Compound  Space group  System  Functional  Remark  Result  experiment
ZrNb<sub>5</sub>C<sub>5</sub>  Cm  -  r2SCAN meta-GGA  -  magnetic moment per atom 0.00 μB per atom  -
ScPt<sub>2</sub>Si  Cmcm  (1 3 1) slab  r2SCAN meta-GGA  -  surface energy γ 1.69 J/m^2  -
Y<sub>2</sub>InN  P6<sub>3</sub>/mmc  -  r2SCAN meta-GGA  -  magnetic moment per atom 0.00 μB per atom  -
Sc<sub>5</sub>PSe<sub>4</sub>  I4/m  -  r2SCAN+rVV10  -  D<sub>calc</sub> 4.76 g cm⁻³; energy relative to the most stable decomposition products 13 meV per atom; cohesive energy (E<sub>coh</sub>) 5.40 eV atom⁻¹; DOS at E<sub>F</sub> 0.52 per eV per atom  -
ZnRu<sub>2</sub>O<sub>6</sub>  P321  -  r2SCAN meta-GGA  -  modulus of rigidity (G) 110 GPa; Young's modulus E 285 GPa  -
InAl<sub>2</sub>Sb<sub>3</sub>  Cc  (0 1 0) slab  RPBE  -  hydrogen adsorption energy calculated with the RPBE functional 0.55 eV  -
rutile magnesium fluoride  -  -  HSE06 hybrid DFT  -  computed band gap 9.47 eV  band gap 12.0 eV
Sr<sub>2</sub>Sc<sub>2</sub>Ge<sub>2</sub>O  I4/mmm  -  r2SCAN meta-GGA  -  formation energy per atom -1.59 eV atom⁻¹  -
HgGaSbTe  R3m  chlorine interstitial  the study of a defect (r2SCAN+rVV10, against HSE06's band edges)  -  mid-gap defect formation energy in the most favourable chemical-potential limit 1.75 eV; interstitial formation energy at mid-gap (elemental reference) -0.16 eV  -
TiRh  P4/mmm  (1 1 0) slab  r2SCAN meta-GGA  -  surface energy γ 2.09 J/m^2  -
ordered TiGe<sub>0.5</sub>Si<sub>1.5</sub>  Pmmn  -  DFT (PBEsol)  -  D<sub>calc</sub> 4.87 g cm⁻³; energy relative to the most stable decomposition products 11 meV per atom; DOS at E<sub>F</sub> 0.24 per eV per atom  -
Sr2Al6O11  Pnnm  (031) surface  r2SCAN meta-GGA  may be polar  surface energy γ 1.86 J/m^2  -
Zr<sub>5</sub>CuIn<sub>3</sub>  P-62m  (0001) slab  r2SCAN meta-GGA  -  surface energy γ 1.59 J/m^2  -
Pd<sub>7</sub>Ag<sub>2</sub>  P-31m  (0001) slab  r2SCAN+rVV10  -  surface energy γ 1.68 J/m^2  -
BaZnB<sub>2</sub>O<sub>5</sub>  C2  (0 0 1) slab  r2SCAN meta-GGA  -  r2SCAN E<sub>ads</sub>(H<sub>2</sub>, molecular) -0.09 eV  -
Cu<sub>2</sub>CdGeTe<sub>2</sub>Se<sub>2</sub>  C2  -  the study of doping limits (r2SCAN+rVV10, against HSE06's band edges)  -  depth of the n-type pinning level below the bottom of the conduction band 0.302 eV; p-type pinning level E<sub>pin</sub> − E<sub>VBM</sub> -0.07 eV  -
Cu<sub>2</sub>BeSnS<sub>4</sub>  I-42m  (0 0 1) slab  r2SCAN meta-GGA  -  ionization energy 4.85 eV  -
MgIr2Al  Fm-3m  -  r2SCAN meta-GGA  -  formation energy per atom -0.76 eV atom⁻¹  -
Ta<sub>3</sub>GaN  Cmcm  (1 3 0) slab  r2SCAN meta-GGA  on (130), with the saddle 0.34 eV below the gas  H<sub>2</sub> dissociation barrier starting from the gas-phase molecule at the r2SCAN level 0 eV  -
Bi<sub>3</sub>GaO<sub>6</sub>  Cmc2<sub>1</sub>  (1 1 0) slab  r2SCAN meta-GGA  -  H<sub>2</sub>O adsorption energy E<sub>ads</sub> from the exchange-correlation functional used in this trial -0.62 eV  -
Ti<sub>4</sub>TaN<sub>4</sub>  I4/m  fluorine interstitial  r2SCAN meta-GGA  with one N atom pushed out of its site, with the framework broken  E<sub>b</sub> of one added F atom 2.37 eV  -
Ca<sub>3</sub>InP<sub>3</sub>  Pnma  -  r2SCAN meta-GGA  -  atomic volume 24.1 Å^3/atom  -
Ca<sub>2</sub>Pd<sub>2</sub>In  C2/c  -  r2SCAN+rVV10  -  elongation of the equilibrium morphology 1.07; equilibrium morphology flatness 1.01; relative area of the most exposed facet family in the Wulff construction 17 %; mean specific surface energy of the Wulff polyhedron 1.09 J/m^2; formation energy ΔE<sub>f</sub> for a 5 nm crystallite -0.558 eV atom⁻¹; Wulff crystal sphericity 0.96  -
ScMoO<sub>4</sub>  P2/c  -  r2SCAN+U  -  formation energy per atom -2.79 eV atom⁻¹  -